With r2SCAN+rVV10, we obtain for the etch step (*O)SiF3 + HF(g) + NH3(g) → *OH + NH3(g) + SiF4(g) (HF breaking the last Si-O back bond, with NH3 as the proton's relay; once the site has reacted with 2 HF) on SiO2 (amorphous, free surface OH: 1.4 nm⁻²) (Si center with bond distances of 1.56, 1.57 and 1.58 Å to F and 1.59 Å to O before reaction, 1.59 Å bond cleaved, 1.45 nm² simulation cell) (remark: one patch of a glass that a learned potential made; one site of one small amorphous model; the saddle covers only a later part of the step; the surface is metastable, as it has a lower form; charges from the smooth valence density) a partial charge (Bader) on the reacting oxygen at the transition state of -1.51 e, a partial charge (Bader) on the reacting silicon at the transition state of 3.29 e, a partial charge (Bader) on the reacting fluorine at the transition state of -0.83 e and a partial charge (Bader) on the reacting nitrogen at the transition state of -1.31 e.
Calculations on substitutional Mn on the Si site (MnSi) in zinc-blende Si0.5Ge0.5 (space group F-43m) (an ordered alloy, charge 0, spin 3/2, about C3v symmetry, nucleus: Ge with 3 Si at 2.38 Å and 1 Mn at 2.45 Å, 2.45 Å from the atom with the most spin) with HSE06 (remark: may be spin-contaminated; sensitive to the k-mesh; rough, as it's sensitive to the k-mesh; the isotropic part lacks core polarization) yield a ⁷³Ge hyperfine principal value A1 (ordered by increasing magnitude) of 5.44 MHz, a ⁷³Ge principal hyperfine coupling constant of intermediate magnitude of 5.44 MHz and a ⁷³Ge principal hyperfine coupling constant (largest in magnitude) of 5.48 MHz.
With r2SCAN, we obtain for polar orthorhombic (Pca21) Hf0.5Zr0.5O2 with Mg on 3.12% of the cation sites and compensating vacancies on 1.56% of the O sites ((001) film at +1% biaxial strain, one quasi-random Zr16Hf15MgO63 cell, uniform polarization reversal with the polar and spacer layers swapping roles) (remark: the same calculation in r2SCAN+rVV10 missed its lab check; real films switch at far lower fields) an Ec,int from the path's maximum slope, forward direction of 25.8 MV/cm and a backward-switching intrinsic Ec, from the steepest gradient of the energy–polarization path of 30.2 MV/cm.
With RPBE//rev-vdW-DF2, we obtain for SiH4* on Si-terminated TaSi2(10-12) precovered with 11.8 Si*/nm² (simulation cell of 1.53 nm² in the surface plane) (remark: the same calculation in rev-vdW-DF2 missed its lab check on clean surfaces) an energy of adsorption (negative = exothermic) of 0.22 eV.
With RPBE//rev-vdW-DF2, we obtain for Rh(cod)Cp adsorbed on Rh(211) precovered with 7.3 CO per nm² (1.78 nm² cell, cod: 1,5-cyclooctadiene) (remark: the same calculation in rev-vdW-DF2 missed its lab check on clean surfaces) a formation energy (against Rh(cod)Cp(g)) of 2.03 eV and an adsorption energy relative to that on the clean surface (positive = destabilized) of 1.85 eV.
With LAK on r2SCAN geometries, we obtain for an O atom (bonded to 3 Ga; 2.89 Å from the defect) at interstitial H (charge -1; as a hydroxyl; nearest metals Zn at 2.4 Å, Ga at 2.4 Å, Ga at 2.4 Å, Ga at 2.5 Å and Ga at 2.7 Å) in amorphous In-Ga-Zn oxide (In:Ga:Zn = 1:4:1) (remark: such values missed their lab check; a learned potential made the glass; metals trap two of the electrons, and in HSE06 such forms are almost never as stable as charge +1; includes a lasting rearrangement of the glass) a NQCC C_Q for ¹⁷O of 5.07 MHz.
Calculations on Nb on Ge's site in rutile GeO2 (space group P42/mnm) (net spin 0 μB at charge +1 and 1 μB at charge 0) with HSE06 (remark: such values missed their lab check) yield a PL FWHM (0 K, hole capture, initial charge 0) of 0.58 eV.
Calculations on a surface O atom (bonded to 2 Ti, and to Ga of the adsorbate; level with the adsorbate-free surface's top heavy atom) beside intact adsorbed GaEt3 on bare anatase-phase TiO2 (101) substrate (coverage = 0.86/nm2) with PBEsol ΔSCF on r2SCAN+rVV10 geometries (remark: its lab check passed, but had no case like this) yield an O 1s BE (vs. E_vac of the adsorbate-free surface, one-point calibration to experiment) of 535.80 eV and a ΔEB(O 1s) relative to the substrate line of 0.13 eV.